Formula	Symmetry	Theory	Electronic band gap from Hubbard-corrected r2SCAN with 4f states included [eV]
NaEuPO4	#164	r²SCAN+U, with Eu²⁺ and U = 5 eV	3.50
Eu2PBr	#166	r²SCAN+U, with Eu²⁺ and U = 5 eV	0.55
RbLaEuF6	#174	r²SCAN+U, with Eu²⁺ and U = 5 eV	2.77
EuSO4	Cmcm	r²SCAN+U, with Eu²⁺ and U = 5 eV	3.66